Task: estimate the DFT-LDA result for trigonal Ti3V3C4Si2 in P3m1, no. 156 (remark: doubtful: it includes the strain energy of another functional's geometry).
Answer: energy of formation -0.7 eV per atom

Task: estimate the r²SCAN+rVV10 result for trigonal Rh2Al3 in P-3m1, no. 164.
Answer: energy of formation -0.9 eV per atom

Q: What does vdW-DF-C09 give for rhombohedral CsLaS2 in R3m, no. 160?
A: The energy of formation is -2.2 eV per atom.

Task: estimate the PET-MAD-S 1.6 (machine-learned potential) result for trigonal Ga2AlAs3 in P-3m1, no. 164.
Answer: energy of formation -0.1 eV per atom

Task: estimate the AM05 result for cubic RbCsHgTe in F-43m, no. 216.
Answer: energy of formation -0.8 eV per atom

Task: estimate the rSCAN result for cubic CaLaAgGa in F-43m, no. 216 (remark: doubtful: it includes the strain energy of another functional's geometry).
Answer: energy of formation -0.5 eV per atom

Q: What does BEEF-vdW give for tetragonal YNi2Si2 in I4/mmm, no. 139?
A: The energy of formation is -0.8 eV per atom.

Task: estimate the WC result for tetragonal Sr2CaInC in P4/mmm, no. 123.
Answer: energy of formation 0.0 eV per atom

Q: What does r²SCAN+rVV10 give for 3R-MoSe2?
A: The energy of formation is -0.8 eV per atom.
In experiments on MoSe2 (P63/mmc), the formation enthalpy is -234.4 kJ/mol (298 K, fluorine combustion calorimetry).

Task: estimate the r²SCAN-L result for GeSe2 in P3121.
Answer: energy of formation -0.2 eV per atom
Measurements on GeSe2 (phase not stated) find a formation enthalpy of -93.2 kJ/mol, or -0.32198 eV/atom (298.15 K).

Task: estimate the MACE-MPA-0 (machine-learned potential) result for rhombohedral ordered Rb0.5K0.5Ba0.5Sr0.5I3 in R3, no. 146.
Answer: energy of formation -1.8 eV per atom

Task: estimate the hybrid DFT (HSE06) result for CaBi2O6 in P-31m.
Answer: energy of formation -1.3 eV per atom

Q: What does BEEF-vdW give for SrMg2In2 in I4/mmm?
A: The energy of formation is -0.2 eV per atom.

Task: estimate the DFT (PBEsol) result for ScInAl2N4 in P-4m2.
Answer: energy of formation -1.1 eV per atom

Q: What does DFT-LDA give for monoclinic ZrSnSe4 in P2/m, no. 10?
A: The energy of formation is -0.8 eV per atom.

Task: estimate the hybrid DFT (HSE06) result for orthorhombic La2ScSi2 in Immm, no. 71.
Answer: energy of formation -0.8 eV per atom

Q: What does hybrid DFT (HSE06) give for tetragonal Nb3Cu2Al in P4/mmm, no. 123 (remark: doubtful: it includes the strain energy of another functional's geometry)?
A: The energy of formation is 0.0 eV per atom.

Task: estimate the DFT (r2SCAN) result for trigonal WRhAl in P3112, no. 151.
Answer: energy of formation -0.3 eV per atom

Q: What does PET-MAD-S 1.6 (machine-learned potential) give for triclinic Cs3ZnF6 in P-1, no. 2 (remark: doubtful)?
A: The energy of formation is -2.6 eV per atom.

Q: What does r²SCAN+SOC give for monoclinic Sr2YAgSe4 in P2/m, no. 10?
A: The energy of formation is -1.8 eV per atom.

Task: estimate the DFT (r2SCAN) result for hexagonal LaIrAl in P-62m, no. 189.
Answer: energy of formation -0.9 eV per atom

Task: estimate the SevenNet-0 (machine-learned potential) result for triclinic MgSc2SeS2Te in P1, no. 1.
Answer: energy of formation -1.4 eV per atom

Task: estimate the hybrid DFT (HSE06) result for orthorhombic TiTaRuAl3 in Amm2, no. 38.
Answer: energy of formation -0.4 eV per atom

Task: estimate the PET-OMat-S (machine-learned potential) result for monoclinic ordered Ba0.75Sr0.25IBr in Pm, no. 6.
Answer: energy of formation -2.1 eV per atom

Task: estimate the DFT (r2SCAN) result for orthorhombic TaWTi2C4 in Pmm2, no. 25.
Answer: energy of formation -0.2 eV per atom

Task: estimate the r²SCAN+rVV10 result for orthorhombic ZrIBr2 in Ama2, no. 40 (remark: doubtful: it includes the strain energy of another functional's geometry).
Answer: energy of formation -1.7 eV per atom

Task: estimate the DFT (r2SCAN) result for rhombohedral Zr3Sb2 in R-3m, no. 166.
Answer: energy of formation -0.6 eV per atom

Task: estimate the hybrid DFT (HSE06) result for tetragonal ordered Rb3Au2Br0.5Cl0.5 in I4/mmm, no. 139.
Answer: energy of formation -0.8 eV per atom

Q: What does DFT-LDA give for monoclinic ordered K0.4Li0.6I in C2/m, no. 12 (remark: doubtful: this method may have relaxed the cell to another structure than the given one)?
A: The energy of formation is -1.8 eV per atom.

Q: What does DFT (r2SCAN) give for orthorhombic As2ZrO5 in Cmc21, no. 36?
A: The energy of formation is -2.1 eV per atom.

Task: estimate the PET-OMAD-S (machine-learned potential) result for monoclinic La2YLuPSbBi2 in Pm, no. 6.
Answer: energy of formation -1.0 eV per atom

Task: estimate the DFT (PBEsol) result for monoclinic KRbLaAsSe4 in P2/m, no. 10.
Answer: energy of formation -1.1 eV per atom